Simulation summary

According to r²SCAN+rVV10, Fd-3m Ca2Ta2O7(100) on Fm-3m CaTe(100) has an interface separation energy of 0.730 J m⁻², a closest atomic contact across the interface of 2.15 angstrom and an interface dipole potential of 0.616 eV.
At the r²SCAN+rVV10 with HSE06 band edges level, silica(100) [P4<sub>1</sub>2<sub>1</sub>2] covered by cubic zinc selenide (110) shows a VBO (ZnSe − SiO<sub>2</sub>) of 2.32 eV and a CBO (ZnSe − SiO<sub>2</sub>) of -2.89 eV.
At the HSE06 + spin-orbit coupling level, an In<sub>x</sub>Ga<sub>1−x</sub>P (x = 0.625)/In<sub>0.875</sub>Al<sub>0.125</sub>As<sub>0.125</sub>P<sub>0.875</sub> heterostructure grown on AlP<sub>0.4375</sub>Sb<sub>0.5625</sub>(001) shows a CBO (In<sub>0.875</sub>Al<sub>0.125</sub>As<sub>0.125</sub>P<sub>0.875</sub> − In<sub>0.625</sub>Ga<sub>0.375</sub>P) of -0.00454 eV, a VBO (In<sub>0.625</sub>Ga<sub>0.375</sub>P − In<sub>0.875</sub>Al<sub>0.125</sub>As<sub>0.125</sub>P<sub>0.875</sub>) of 0.109 eV, a calculated band gap E<sub>g</sub> of In<sub>0.625</sub>Ga<sub>0.375</sub>P of 1.40 eV and a calculated band gap E<sub>g</sub> of In<sub>0.875</sub>Al<sub>0.125</sub>As<sub>0.125</sub>P<sub>0.875</sub> of 1.50 eV.
According to r2SCAN meta-GGA, Pt2Si (I4/mmm) has an adhesion energy per unit area on GaN(10−10) from r2SCAN DFT of 1.55 J m⁻², an interface energy with GaN(10−10) (r2SCAN) of 2.03 J m⁻² and a wetting ratio on GaN(10−10) (r2SCAN) of 0.45.
According to r²SCAN+rVV10 with HSE06 band edges, cubic cobalt disulfide (100) deposited on tetragonal AlGaAs<sub>2</sub>(001) [zincblende (100)] (remark: this method failed a lab check: a barrier's change between two metals on one substrate) has an n-SBH of 1.33 eV and a p-SBH of 0.417 eV.
At the r²SCAN+rVV10 with HSE06 band edges level, cubic gold(111) deposited on trigonal Ba<sub>5</sub>Nb<sub>4</sub>O<sub>15</sub>(0001) (remark: this method failed a lab check: a barrier's change between two metals on one substrate) shows an n-SBH of 1.66 eV and a p-SBH of 2.44 eV.
At the HSE06 + spin-orbit coupling level, a GaAs<sub>1−x</sub>P<sub>x</sub> (x = 0.4375)/Al<sub>0.375</sub>Ga<sub>0.625</sub>As<sub>0.6875</sub>P<sub>0.3125</sub> heterostructure grown on GaP(110) shows a CBO (Al<sub>0.375</sub>Ga<sub>0.625</sub>As<sub>0.6875</sub>P<sub>0.3125</sub> − GaAs<sub>0.5625</sub>P<sub>0.4375</sub>) of -0.211 eV, a VBO (GaAs<sub>0.5625</sub>P<sub>0.4375</sub> − Al<sub>0.375</sub>Ga<sub>0.625</sub>As<sub>0.6875</sub>P<sub>0.3125</sub>) of 0.108 eV, a calculated band gap E<sub>g</sub> of GaAs<sub>0.5625</sub>P<sub>0.4375</sub> of 1.60 eV and a calculated band gap E<sub>g</sub> of Al<sub>0.375</sub>Ga<sub>0.625</sub>As<sub>0.6875</sub>P<sub>0.3125</sub> of 1.49 eV.
According to r²SCAN+rVV10, cubic niobium(110) deposited on hexagonal CaAgAs(10-10) (remark: this method failed a lab check: work of separation) has an interface separation energy of 2.85 J m⁻².
According to r²SCAN+rVV10, rhombohedral Sb<sub>2</sub>Te<sub>2</sub>Se(0001) deposited on hafnium oxide (010) [Pbca] has an interface separation energy of 0.410 J m⁻², a closest atomic contact across the interface of 2.90 angstrom and an interface dipole potential of -0.620 eV.
At the r²SCAN+rVV10 level, a lead(001)/N-terminated ditantalum nitride (−12−11) (ε-Fe2N structure) stack shows a work of interfacial separation per unit area of 1.50 J m⁻², an interfacial work of adhesion (bounded above by 2γ of the metal) of 0.933 J m⁻², a Young's contact angle of 0 degrees and an interface distance d<sub>int</sub> of 1.68 angstrom.
At the r²SCAN+rVV10 level, tetragonal Ca<sub>4</sub>Sb<sub>2</sub>O(001) deposited on hexagonal zinc oxide (10-10) shows an interface separation energy of 1.18 J m⁻², a closest atomic contact across the interface of 2.22 angstrom and an interface dipole potential of -0.444 eV.
At the r²SCAN+rVV10 with HSE06 band edges level, rhombohedral chromia(0001) covered by silica(101) [P4<sub>1</sub>2<sub>1</sub>2] shows a VBO (SiO<sub>2</sub> − Cr<sub>2</sub>O<sub>3</sub>) of -2.10 eV and a CBO (SiO<sub>2</sub> − Cr<sub>2</sub>O<sub>3</sub>) of 0.910 eV.
According to r²SCAN+rVV10, hexagonal gallium nitride (0001)A deposited on hexagonal tungsten diselenide (0001) has an interface separation energy of 0.610 J m⁻², a closest atomic contact across the interface of 2.82 angstrom and an interface dipole potential of 0.459 eV.
According to r²SCAN+rVV10 with HSE06 band edges, cubic niobium(110) deposited on hexagonal cadmium selenide (10-10) (remark: this method failed a lab check: a barrier's change between two metals on one substrate) has an n-SBH of 0.136 eV and a p-SBH of 1.32 eV.
According to r²SCAN+rVV10, cubic NbIr<sub>3</sub>(100) deposited on cubic lanthanum monoselenide (100) has an interface separation energy of 2.81 J m⁻², a closest atomic contact across the interface of 2.56 angstrom and a contact potential difference Φ(NbIr<sub>3</sub>) − Φ(LaSe) of 2.67 eV.
At the r²SCAN+rVV10 with HSE06 band edges level, trigonal magnesium chloride (0001) covered by rhombohedral antimony telluride (0001) shows a VBO (Sb<sub>2</sub>Te<sub>3</sub> − MgCl<sub>2</sub>) of 4.30 eV and a CBO (Sb<sub>2</sub>Te<sub>3</sub> − MgCl<sub>2</sub>) of -2.49 eV.
According to r²SCAN+rVV10, titanium disilicide (010) [Cmcm] deposited on cubic iridium(100), lattice match 3 has an interface separation energy of 5.44 J m⁻², a closest atomic contact across the interface of 2.29 angstrom and a contact potential difference Φ(TiSi<sub>2</sub>) − Φ(Ir) of -0.450 eV.
According to r²SCAN+rVV10, rhombohedral Zr<sub>3</sub>O(10-11) deposited on orthorhombic germanium selenide (001) (remark: this method failed a lab check: work of separation) has an interface separation energy of 2.91 J m⁻².
At the r²SCAN+rVV10 level, cubic indium antimonide (110) deposited on orthorhombic calcium titanate (001) shows an interface separation energy of 0.379 J m⁻², a closest atomic contact across the interface of 2.21 angstrom and an interface dipole potential of 0.531 eV.
At the r2SCAN meta-GGA level, trigonal La<sub>6</sub>Al<sub>3</sub>S<sub>14</sub> (P3) shows a V/N of 23.5 Å³/atom.
At the r²SCAN+rVV10 level, orthorhombic barium titanate (010) deposited on tetragonal copper aluminum disulfide (101) shows an interface separation energy of 1.40 J m⁻², a closest atomic contact across the interface of 1.77 angstrom and an interface dipole potential of -2.30 eV.
According to r²SCAN+rVV10 with HSE06 band edges, C2/m MgMoO4(010) on C2/c BiVO4(11-1) has a VBO (MgMoO<sub>4</sub> − BiVO<sub>4</sub>) of -0.858 eV and a CBO (MgMoO<sub>4</sub> − BiVO<sub>4</sub>) of 1.12 eV.
According to r2SCAN meta-GGA, Mo3Te4 (R-3) has a bulk modulus of 37 GPa.
According to r²SCAN+rVV10, rhombohedral barium hexafluorotitanate (01-12) deposited on cubic indium phosphide (110) has an interface separation energy of 0.368 J m⁻², a closest atomic contact across the interface of 2.27 angstrom and an interface dipole potential of -0.627 eV.
According to r²SCAN+rVV10 with HSE06 band edges, tetragonal copper gallium sulfide (101) covered by orthorhombic Ba<sub>2</sub>ZnAs<sub>2</sub>(110) has a VBO (Ba<sub>2</sub>ZnAs<sub>2</sub> − CuGaS<sub>2</sub>) of 1.65 eV and a CBO (Ba<sub>2</sub>ZnAs<sub>2</sub> − CuGaS<sub>2</sub>) of 0.585 eV.
At the r²SCAN+rVV10 level, trigonal zirconium disulfide (0001) deposited on cubic lead telluride (100) shows an interface separation energy of 0.343 J m⁻², a closest atomic contact across the interface of 3.45 angstrom and an interface dipole potential of 0.663 eV.
According to r²SCAN with HSE06 band edges, tungsten on top of indium phosphide (110) (remark: this method failed a lab check: a barrier's change between two contacts on one III–V crystal; this method failed a lab check: a barrier's change between two nitrides or other such compounds on Si or Ge) has an n-SBH of 0.358 eV and a p-SBH of 0.978 eV.
According to r²SCAN+rVV10, P63/mmc BaAgSb(0001) on F-43m GaSb(111)B, fit 3 has an interface separation energy of 0.923 J m⁻², a closest atomic contact across the interface of 2.70 angstrom and an interface dipole potential of -2.93 eV.
According to r²SCAN+rVV10 with HSE06 band edges, cubic barium selenide (100) covered by hexagonal BaAgSb(10-10) has a VBO (BaAgSb − BaSe) of 1.99 eV and a CBO (BaAgSb − BaSe) of -0.325 eV.
At the r²SCAN+rVV10 level, Pm-3m SrTl(100) on Fm-3m LaSb(100) shows an interface separation energy of 0.989 J m⁻², a closest atomic contact across the interface of 2.92 angstrom and a contact potential difference Φ(SrTl) − Φ(LaSb) of 0.0434 eV.
At the r²SCAN+rVV10 with HSE06 band edges level, cubic zinc telluride (110) covered by cubic cesium fluoride (100), lattice match 2 shows a VBO (CsF − ZnTe) of -1.50 eV and a CBO (CsF − ZnTe) of 3.81 eV.
At the r²SCAN+rVV10 with HSE06 band edges level, cubic nickel monoaluminide (110) deposited on cubic germanium(110) (remark: this method failed a lab check: a barrier's change between two metals on one substrate) shows an n-SBH of 0.485 eV and a p-SBH of 0.186 eV.